r2SCAN+rVV10 and HSE06 gives Rb2Mn3Se4 in Ibam a static dielectric constant of 7.6. r2SCAN and r2SCAN+rVV10 gives Ba4Ag4Si2Te9 in Pbam a static dielectric constant of 14.6.